Relaxed structures from a DFT study of these cases:
- a 2-atom W cluster on Mo(110), with half a layer of O in threefold hollows (2×1)
- a single W adatom on Mo(110), with half a layer of O in threefold hollows (2×1)
- a 3-atom W cluster on Mo(110), with half a layer of O in threefold hollows (2×1)

They can include metastable forms and reference structures, such as a clean host or a free molecule. Learned potentials proposed many of the starting structures, and made any amorphous part.

A slab (Mo64O8W), relaxed in r2SCAN+rVV10 with the first 32 atoms held:
73
Lattice="10.8912 0 0 -3.6304 10.2683 0 0 0 26.3" pbc="T T F"
Mo 0.908 1.284 2
Mo 3.63 1.284 2
Mo 6.353 1.284 2
Mo 9.076 1.284 2
Mo 0 3.851 2
Mo 2.723 3.851 2
Mo 5.446 3.851 2
Mo 8.168 3.851 2
Mo -0.908 6.418 2
Mo 1.815 6.418 2
Mo 4.538 6.418 2
Mo 7.261 6.418 2
Mo -1.815 8.985 2
Mo 0.908 8.985 2
Mo 3.63 8.985 2
Mo 6.353 8.985 2
Mo 0 0 4.223
Mo 2.723 0 4.223
Mo 5.446 0 4.223
Mo 8.168 0 4.223
Mo -0.908 2.567 4.223
Mo 1.815 2.567 4.223
Mo 4.538 2.567 4.223
Mo 7.261 2.567 4.223
Mo -1.815 5.134 4.223
Mo 0.908 5.134 4.223
Mo 3.63 5.134 4.223
Mo 6.353 5.134 4.223
Mo -2.723 7.701 4.223
Mo 0 7.701 4.223
Mo 2.723 7.701 4.223
Mo 5.446 7.701 4.223
Mo 3.61 1.299 6.43
Mo 9.059 1.293 6.435
Mo 8.147 3.841 6.41
Mo 1.792 6.418 6.442
Mo 7.247 6.428 6.427
Mo 0.91 9.021 6.397
Mo 6.339 8.998 6.423
Mo 0.898 1.289 6.48
Mo 6.353 1.291 6.484
Mo -0.015 3.855 6.5
Mo 2.69 3.869 6.46
Mo 5.441 3.857 6.488
Mo -0.902 6.413 6.453
Mo 4.534 6.422 6.486
Mo -1.819 9 6.465
Mo 3.631 8.985 6.483
Mo 0.054 7.731 8.548
Mo 5.356 0.094 8.627
Mo 10.801 0.058 8.625
Mo 4.441 2.617 8.642
Mo 9.883 2.675 8.633
Mo 3.502 5.224 8.647
Mo 8.983 5.226 8.619
Mo 2.646 7.775 8.629
Mo 8.068 7.789 8.614
Mo 1.847 2.506 8.711
Mo 7.283 2.539 8.688
Mo 6.351 5.09 8.695
Mo 5.493 7.673 8.697
Mo -0.897 10.223 8.684
Mo 4.57 10.24 8.693
Mo 0.949 5.099 8.916
O 1.33 0.859 9.816
O 6.768 0.913 9.813
O 0.417 3.333 9.843
O 5.827 3.472 9.812
O 4.947 6.048 9.809
O 4.053 8.616 9.812
O -1.364 8.45 10.034
W -0.88 6.576 10.541
O 0.571 5.62 10.947

A slab (Mo64O8W), relaxed in RPBE with the first 32 atoms held:
73
Lattice="10.8912 0 0 -3.6304 10.2683 0 0 0 26.3" pbc="T T F"
Mo 0.908 1.284 2
Mo 3.63 1.284 2
Mo 6.353 1.284 2
Mo 9.076 1.284 2
Mo 0 3.851 2
Mo 2.723 3.851 2
Mo 5.446 3.851 2
Mo 8.168 3.851 2
Mo -0.908 6.418 2
Mo 1.815 6.418 2
Mo 4.538 6.418 2
Mo 7.261 6.418 2
Mo -1.815 8.985 2
Mo 0.908 8.985 2
Mo 3.63 8.985 2
Mo 6.353 8.985 2
Mo 0 0 4.223
Mo 2.723 0 4.223
Mo 5.446 0 4.223
Mo 8.168 0 4.223
Mo -0.908 2.567 4.223
Mo 1.815 2.567 4.223
Mo 4.538 2.567 4.223
Mo 7.261 2.567 4.223
Mo -1.815 5.134 4.223
Mo 0.908 5.134 4.223
Mo 3.63 5.134 4.223
Mo 6.353 5.134 4.223
Mo -2.723 7.701 4.223
Mo 0 7.701 4.223
Mo 2.723 7.701 4.223
Mo 5.446 7.701 4.223
Mo 0.905 9.018 6.438
Mo 0.899 1.288 6.525
Mo 3.61 1.299 6.471
Mo 6.354 1.29 6.527
Mo 9.058 1.293 6.475
Mo 8.148 3.843 6.451
Mo -0.014 3.857 6.548
Mo 2.688 3.871 6.502
Mo 5.443 3.856 6.534
Mo -0.903 6.413 6.5
Mo 1.788 6.418 6.487
Mo 4.535 6.42 6.533
Mo 7.246 6.428 6.469
Mo -1.82 8.998 6.505
Mo 3.632 8.984 6.527
Mo 6.338 8.996 6.463
Mo 0.046 7.733 8.631
Mo 5.354 0.101 8.7
Mo 10.8 0.06 8.697
Mo 4.438 2.625 8.717
Mo 9.881 2.676 8.707
Mo 3.5 5.229 8.726
Mo 8.985 5.226 8.699
Mo 2.644 7.783 8.704
Mo 8.069 7.788 8.69
Mo 1.835 2.514 8.787
Mo 7.274 2.543 8.764
Mo 6.345 5.095 8.775
Mo 5.486 7.677 8.774
Mo -0.905 10.23 8.757
Mo 4.561 10.243 8.771
Mo 0.941 5.109 9.01
O 1.333 0.861 9.926
O 6.772 0.914 9.928
O 5.829 3.471 9.926
O 4.95 6.049 9.925
O 4.056 8.616 9.927
O 0.41 3.335 9.959
O -1.368 8.457 10.165
W -0.88 6.576 10.665
O 0.588 5.638 11.105

A slab (Mo64O8W), relaxed in PBEsol with the first 32 atoms held:
73
Lattice="10.8912 0 0 -3.6304 10.2683 0 0 0 26.3" pbc="T T F"
Mo 0.908 1.284 2
Mo 3.63 1.284 2
Mo 6.353 1.284 2
Mo 9.076 1.284 2
Mo 0 3.851 2
Mo 2.723 3.851 2
Mo 5.446 3.851 2
Mo 8.168 3.851 2
Mo -0.908 6.418 2
Mo 1.815 6.418 2
Mo 4.538 6.418 2
Mo 7.261 6.418 2
Mo -1.815 8.985 2
Mo 0.908 8.985 2
Mo 3.63 8.985 2
Mo 6.353 8.985 2
Mo 0 0 4.223
Mo 2.723 0 4.223
Mo 5.446 0 4.223
Mo 8.168 0 4.223
Mo -0.908 2.567 4.223
Mo 1.815 2.567 4.223
Mo 4.538 2.567 4.223
Mo 7.261 2.567 4.223
Mo -1.815 5.134 4.223
Mo 0.908 5.134 4.223
Mo 3.63 5.134 4.223
Mo 6.353 5.134 4.223
Mo -2.723 7.701 4.223
Mo 0 7.701 4.223
Mo 2.723 7.701 4.223
Mo 5.446 7.701 4.223
Mo 3.609 1.3 6.412
Mo 9.059 1.293 6.415
Mo 8.146 3.84 6.39
Mo 2.689 3.872 6.441
Mo -0.904 6.413 6.429
Mo 1.791 6.419 6.424
Mo 7.247 6.428 6.41
Mo -1.822 9 6.441
Mo 0.91 9.024 6.375
Mo 6.338 8.997 6.403
Mo 0.896 1.289 6.457
Mo 6.351 1.294 6.458
Mo -0.017 3.856 6.478
Mo 5.438 3.859 6.465
Mo 4.533 6.424 6.465
Mo 3.63 8.988 6.46
Mo 0.052 7.74 8.499
Mo 5.36 0.105 8.583
Mo 10.807 0.061 8.582
Mo 7.271 2.544 8.64
Mo 4.445 2.629 8.601
Mo 9.887 2.676 8.59
Mo 3.506 5.235 8.606
Mo 8.99 5.224 8.574
Mo 2.654 7.787 8.588
Mo 8.075 7.791 8.577
Mo -0.911 10.229 8.638
Mo 4.56 10.245 8.648
Mo 1.836 2.514 8.661
Mo 6.342 5.096 8.65
Mo 5.485 7.679 8.652
Mo 0.936 5.107 8.867
O 1.334 0.87 9.769
O 6.78 0.913 9.768
O 0.419 3.34 9.795
O 5.838 3.473 9.767
O 4.954 6.051 9.764
O 4.065 8.617 9.767
O -1.348 8.453 9.978
W -0.87 6.576 10.482
O 0.578 5.613 10.895

A slab (Mo64O8W2), relaxed in r2SCAN+rVV10 with the first 32 atoms held:
74
Lattice="10.8912 0 0 -3.6304 10.2683 0 0 0 26.3" pbc="T T F"
Mo 0.908 1.284 2
Mo 3.63 1.284 2
Mo 6.353 1.284 2
Mo 9.076 1.284 2
Mo 0 3.851 2
Mo 2.723 3.851 2
Mo 5.446 3.851 2
Mo 8.168 3.851 2
Mo -0.908 6.418 2
Mo 1.815 6.418 2
Mo 4.538 6.418 2
Mo 7.261 6.418 2
Mo -1.815 8.985 2
Mo 0.908 8.985 2
Mo 3.63 8.985 2
Mo 6.353 8.985 2
Mo 0 0 4.223
Mo 2.723 0 4.223
Mo 5.446 0 4.223
Mo 8.168 0 4.223
Mo -0.908 2.567 4.223
Mo 1.815 2.567 4.223
Mo 4.538 2.567 4.223
Mo 7.261 2.567 4.223
Mo -1.815 5.134 4.223
Mo 0.908 5.134 4.223
Mo 3.63 5.134 4.223
Mo 6.353 5.134 4.223
Mo -2.723 7.701 4.223
Mo 0 7.701 4.223
Mo 2.723 7.701 4.223
Mo 5.446 7.701 4.223
Mo 9.063 1.265 6.412
Mo -0.006 3.859 6.435
Mo 2.718 3.873 6.405
Mo 8.158 3.851 6.427
Mo 1.812 6.447 6.401
Mo 7.248 6.423 6.423
Mo 6.336 8.97 6.412
Mo 0.91 1.272 6.476
Mo 3.594 1.293 6.466
Mo 6.347 1.284 6.493
Mo 5.441 3.851 6.484
Mo -0.911 6.434 6.464
Mo 4.542 6.418 6.482
Mo -1.837 8.991 6.489
Mo 0.869 9.01 6.456
Mo 3.627 8.988 6.483
Mo 5.325 0.061 8.648
Mo 10.777 0.064 8.634
Mo 9.939 2.615 8.624
Mo 4.424 2.651 8.643
Mo 0.991 5.16 8.569
Mo 3.58 5.197 8.63
Mo 8.98 5.189 8.619
Mo 2.645 7.779 8.624
Mo 8.087 7.774 8.632
Mo 7.269 2.515 8.678
Mo 1.807 2.613 8.666
Mo 6.41 5.1 8.701
Mo 0.02 7.634 8.675
Mo 5.479 7.659 8.689
Mo 4.559 10.227 8.691
Mo -0.858 10.234 8.917
O 6.752 0.887 9.803
O 5.867 3.469 9.806
O 4.967 6.043 9.821
O -1.386 8.431 9.838
O 4.032 8.598 9.81
O -0.42 5.867 9.985
W -0.129 3.959 10.53
W 0.968 1.356 10.72
O 2.475 0.407 10.92
O 0.118 2.612 11.861

A slab (Mo64O8W2), relaxed in RPBE with the first 32 atoms held:
74
Lattice="10.8912 0 0 -3.6304 10.2683 0 0 0 26.3" pbc="T T F"
Mo 0.908 1.284 2
Mo 3.63 1.284 2
Mo 6.353 1.284 2
Mo 9.076 1.284 2
Mo 0 3.851 2
Mo 2.723 3.851 2
Mo 5.446 3.851 2
Mo 8.168 3.851 2
Mo -0.908 6.418 2
Mo 1.815 6.418 2
Mo 4.538 6.418 2
Mo 7.261 6.418 2
Mo -1.815 8.985 2
Mo 0.908 8.985 2
Mo 3.63 8.985 2
Mo 6.353 8.985 2
Mo 0 0 4.223
Mo 2.723 0 4.223
Mo 5.446 0 4.223
Mo 8.168 0 4.223
Mo -0.908 2.567 4.223
Mo 1.815 2.567 4.223
Mo 4.538 2.567 4.223
Mo 7.261 2.567 4.223
Mo -1.815 5.134 4.223
Mo 0.908 5.134 4.223
Mo 3.63 5.134 4.223
Mo 6.353 5.134 4.223
Mo -2.723 7.701 4.223
Mo 0 7.701 4.223
Mo 2.723 7.701 4.223
Mo 5.446 7.701 4.223
Mo 2.713 3.872 6.448
Mo 1.808 6.445 6.442
Mo 0.908 1.273 6.523
Mo 3.59 1.294 6.513
Mo 6.347 1.284 6.539
Mo 9.061 1.269 6.454
Mo -0.008 3.856 6.482
Mo 5.44 3.851 6.529
Mo 8.157 3.852 6.471
Mo -0.913 6.432 6.505
Mo 4.542 6.419 6.527
Mo 7.246 6.424 6.464
Mo -1.835 8.993 6.536
Mo 0.868 9.011 6.498
Mo 3.628 8.988 6.527
Mo 6.336 8.974 6.454
Mo 0.981 5.161 8.648
Mo 5.322 0.073 8.727
Mo 10.78 0.063 8.715
Mo 9.935 2.61 8.71
Mo 4.423 2.663 8.722
Mo 3.576 5.21 8.706
Mo 8.984 5.189 8.697
Mo 0.01 7.64 8.747
Mo 2.642 7.791 8.697
Mo 8.087 7.776 8.706
Mo 7.263 2.518 8.759
Mo 1.801 2.619 8.756
Mo 6.403 5.101 8.78
Mo 5.472 7.662 8.769
Mo 4.552 10.23 8.77
Mo -0.866 10.245 9.009
O 6.755 0.889 9.92
O 5.872 3.47 9.926
O 4.973 6.043 9.938
O 4.035 8.597 9.926
O -1.386 8.432 9.95
O -0.411 5.869 10.117
W -0.128 3.953 10.656
W 0.968 1.352 10.843
O 2.503 0.429 11.064
O 0.083 2.593 12.01

A slab (Mo64O8W2), relaxed in PBEsol with the first 32 atoms held:
74
Lattice="10.8912 0 0 -3.6304 10.2683 0 0 0 26.3" pbc="T T F"
Mo 0.908 1.284 2
Mo 3.63 1.284 2
Mo 6.353 1.284 2
Mo 9.076 1.284 2
Mo 0 3.851 2
Mo 2.723 3.851 2
Mo 5.446 3.851 2
Mo 8.168 3.851 2
Mo -0.908 6.418 2
Mo 1.815 6.418 2
Mo 4.538 6.418 2
Mo 7.261 6.418 2
Mo -1.815 8.985 2
Mo 0.908 8.985 2
Mo 3.63 8.985 2
Mo 6.353 8.985 2
Mo 0 0 4.223
Mo 2.723 0 4.223
Mo 5.446 0 4.223
Mo 8.168 0 4.223
Mo -0.908 2.567 4.223
Mo 1.815 2.567 4.223
Mo 4.538 2.567 4.223
Mo 7.261 2.567 4.223
Mo -1.815 5.134 4.223
Mo 0.908 5.134 4.223
Mo 3.63 5.134 4.223
Mo 6.353 5.134 4.223
Mo -2.723 7.701 4.223
Mo 0 7.701 4.223
Mo 2.723 7.701 4.223
Mo 5.446 7.701 4.223
Mo 9.06 1.267 6.393
Mo -0.008 3.858 6.412
Mo 2.718 3.875 6.386
Mo 8.159 3.851 6.411
Mo -0.915 6.433 6.441
Mo 1.812 6.449 6.38
Mo 7.248 6.424 6.407
Mo 0.865 9.011 6.439
Mo 6.335 8.971 6.393
Mo 0.908 1.272 6.452
Mo 3.591 1.294 6.45
Mo 6.343 1.285 6.471
Mo 5.441 3.853 6.464
Mo 4.54 6.422 6.46
Mo -1.836 8.992 6.468
Mo 3.624 8.99 6.46
Mo 0.988 5.165 8.521
Mo 5.327 0.078 8.612
Mo 10.782 0.061 8.589
Mo 7.263 2.518 8.641
Mo 1.801 2.628 8.625
Mo 9.939 2.606 8.582
Mo 4.425 2.665 8.604
Mo 3.582 5.212 8.59
Mo 8.987 5.186 8.584
Mo 0.006 7.631 8.631
Mo 5.47 7.662 8.647
Mo 2.647 7.792 8.58
Mo 8.088 7.779 8.591
Mo 4.546 10.229 8.646
Mo 6.399 5.1 8.657
Mo -0.87 10.24 8.867
O 6.76 0.889 9.763
O 5.874 3.469 9.767
O 4.978 6.045 9.779
O -1.38 8.438 9.792
O 4.042 8.597 9.766
O -0.404 5.865 9.938
W -0.122 3.953 10.481
W 0.966 1.359 10.663
O 2.476 0.41 10.861
O 0.107 2.602 11.809

A slab (Mo64O8W3), relaxed in r2SCAN+rVV10 with the first 32 atoms held:
75
Lattice="10.8912 0 0 -3.6304 10.2683 0 0 0 26.3" pbc="T T F"
Mo 0.908 1.284 2
Mo 3.63 1.284 2
Mo 6.353 1.284 2
Mo 9.076 1.284 2
Mo 0 3.851 2
Mo 2.723 3.851 2
Mo 5.446 3.851 2
Mo 8.168 3.851 2
Mo -0.908 6.418 2
Mo 1.815 6.418 2
Mo 4.538 6.418 2
Mo 7.261 6.418 2
Mo -1.815 8.985 2
Mo 0.908 8.985 2
Mo 3.63 8.985 2
Mo 6.353 8.985 2
Mo 0 0 4.223
Mo 2.723 0 4.223
Mo 5.446 0 4.223
Mo 8.168 0 4.223
Mo -0.908 2.567 4.223
Mo 1.815 2.567 4.223
Mo 4.538 2.567 4.223
Mo 7.261 2.567 4.223
Mo -1.815 5.134 4.223
Mo 0.908 5.134 4.223
Mo 3.63 5.134 4.223
Mo 6.353 5.134 4.223
Mo -2.723 7.701 4.223
Mo 0 7.701 4.223
Mo 2.723 7.701 4.223
Mo 5.446 7.701 4.223
Mo 3.626 1.263 6.418
Mo 9.058 1.308 6.445
Mo 2.717 3.825 6.415
Mo 8.149 3.884 6.422
Mo 1.822 6.41 6.439
Mo 7.244 6.446 6.427
Mo 0.901 8.964 6.41
Mo 6.335 9.011 6.416
Mo 0.91 1.288 6.488
Mo 6.356 1.276 6.459
Mo 0.002 3.857 6.484
Mo 5.434 3.856 6.452
Mo -0.907 6.42 6.487
Mo 4.512 6.432 6.454
Mo -1.815 8.988 6.479
Mo 3.619 8.994 6.469
Mo 5.379 0.004 8.598
Mo 10.806 0.055 8.629
Mo 4.488 2.57 8.641
Mo 9.884 2.674 8.638
Mo 8.991 5.191 8.645
Mo 5.467 7.717 8.614
Mo 8.072 7.776 8.647
Mo 1.845 2.494 8.684
Mo 7.244 2.62 8.68
Mo 0.941 5.061 8.679
Mo 3.596 5.108 8.656
Mo 6.361 5.163 8.658
Mo 0.026 7.632 8.677
Mo 2.611 7.739 8.737
Mo -0.875 10.205 8.685
Mo 8.247 0.018 8.77
O 1.315 0.867 9.806
O 0.43 3.436 9.813
O -0.477 6.009 9.808
O -1.389 8.57 9.808
W 6.529 1.157 10.673
W 5.417 3.85 10.699
W 4.309 6.547 10.665
O 2.827 7.6 10.742
O 8.015 0.111 10.773
O 5.683 2.342 11.855
O 5.138 5.361 11.855

A slab (Mo64O8W3), relaxed in RPBE with the first 32 atoms held:
75
Lattice="10.8912 0 0 -3.6304 10.2683 0 0 0 26.3" pbc="T T F"
Mo 0.908 1.284 2
Mo 3.63 1.284 2
Mo 6.353 1.284 2
Mo 9.076 1.284 2
Mo 0 3.851 2
Mo 2.723 3.851 2
Mo 5.446 3.851 2
Mo 8.168 3.851 2
Mo -0.908 6.418 2
Mo 1.815 6.418 2
Mo 4.538 6.418 2
Mo 7.261 6.418 2
Mo -1.815 8.985 2
Mo 0.908 8.985 2
Mo 3.63 8.985 2
Mo 6.353 8.985 2
Mo 0 0 4.223
Mo 2.723 0 4.223
Mo 5.446 0 4.223
Mo 8.168 0 4.223
Mo -0.908 2.567 4.223
Mo 1.815 2.567 4.223
Mo 4.538 2.567 4.223
Mo 7.261 2.567 4.223
Mo -1.815 5.134 4.223
Mo 0.908 5.134 4.223
Mo 3.63 5.134 4.223
Mo 6.353 5.134 4.223
Mo -2.723 7.701 4.223
Mo 0 7.701 4.223
Mo 2.723 7.701 4.223
Mo 5.446 7.701 4.223
Mo 0.911 1.286 6.533
Mo 3.625 1.266 6.458
Mo 6.356 1.276 6.506
Mo 9.055 1.307 6.488
Mo 2.718 3.829 6.459
Mo 0.003 3.856 6.528
Mo 5.434 3.855 6.498
Mo 8.146 3.882 6.464
Mo -0.906 6.419 6.532
Mo 1.822 6.413 6.482
Mo 4.511 6.431 6.501
Mo 7.242 6.445 6.468
Mo -1.814 8.987 6.523
Mo 0.902 8.967 6.451
Mo 3.618 8.994 6.513
Mo 6.332 9.01 6.458
Mo 10.804 0.064 8.706
Mo 4.488 2.563 8.724
Mo 9.882 2.683 8.714
Mo 3.597 5.103 8.743
Mo 6.354 5.173 8.74
Mo 8.988 5.2 8.72
Mo 5.457 7.726 8.693
Mo 8.068 7.784 8.723
Mo 1.753 10.267 8.677
Mo 1.839 2.496 8.762
Mo 7.238 2.63 8.766
Mo 0.933 5.062 8.757
Mo 0.02 7.633 8.755
Mo 2.616 7.732 8.818
Mo -0.88 10.207 8.763
Mo 8.235 0.028 8.851
O 1.32 0.866 9.92
O 0.433 3.435 9.93
O -0.476 6.007 9.922
O -1.387 8.569 9.922
W 6.522 1.157 10.791
W 5.417 3.854 10.818
W 4.31 6.555 10.784
O 8.044 0.142 10.899
O 2.799 7.583 10.869
O 5.661 2.335 12.002
O 5.156 5.376 12.002

A slab (Mo64O8W3), relaxed in PBEsol with the first 32 atoms held:
75
Lattice="10.8912 0 0 -3.6304 10.2683 0 0 0 26.3" pbc="T T F"
Mo 0.908 1.284 2
Mo 3.63 1.284 2
Mo 6.353 1.284 2
Mo 9.076 1.284 2
Mo 0 3.851 2
Mo 2.723 3.851 2
Mo 5.446 3.851 2
Mo 8.168 3.851 2
Mo -0.908 6.418 2
Mo 1.815 6.418 2
Mo 4.538 6.418 2
Mo 7.261 6.418 2
Mo -1.815 8.985 2
Mo 0.908 8.985 2
Mo 3.63 8.985 2
Mo 6.353 8.985 2
Mo 0 0 4.223
Mo 2.723 0 4.223
Mo 5.446 0 4.223
Mo 8.168 0 4.223
Mo -0.908 2.567 4.223
Mo 1.815 2.567 4.223
Mo 4.538 2.567 4.223
Mo 7.261 2.567 4.223
Mo -1.815 5.134 4.223
Mo 0.908 5.134 4.223
Mo 3.63 5.134 4.223
Mo 6.353 5.134 4.223
Mo -2.723 7.701 4.223
Mo 0 7.701 4.223
Mo 2.723 7.701 4.223
Mo 5.446 7.701 4.223
Mo 3.625 1.263 6.399
Mo 6.357 1.276 6.436
Mo 9.055 1.31 6.427
Mo 2.717 3.825 6.395
Mo 5.434 3.856 6.427
Mo 8.148 3.885 6.4
Mo 1.823 6.409 6.42
Mo 4.51 6.433 6.431
Mo 7.244 6.447 6.408
Mo 0.902 8.964 6.39
Mo 3.619 8.994 6.448
Mo 6.334 9.013 6.396
Mo 0.908 1.288 6.465
Mo 0 3.858 6.461
Mo -0.907 6.422 6.463
Mo -1.817 8.989 6.456
Mo 10.806 0.067 8.589
Mo 1.838 2.495 8.641
Mo 4.493 2.56 8.593
Mo 7.243 2.636 8.636
Mo 9.888 2.684 8.597
Mo 0.932 5.059 8.636
Mo 3.599 5.095 8.618
Mo 6.356 5.176 8.607
Mo 8.994 5.205 8.601
Mo 0.019 7.633 8.632
Mo 5.462 7.726 8.57
Mo 8.075 7.786 8.604
Mo -0.883 10.206 8.641
Mo 1.753 10.267 8.557
Mo 8.235 0.026 8.723
Mo 2.62 7.733 8.697
O 1.325 0.866 9.76
O 0.438 3.433 9.772
O -0.468 6.008 9.763
O -1.381 8.569 9.763
W 6.519 1.173 10.617
W 5.422 3.855 10.638
W 4.324 6.537 10.609
O 8.009 0.13 10.717
O 2.84 7.593 10.689
O 5.66 2.347 11.801
O 5.175 5.368 11.8
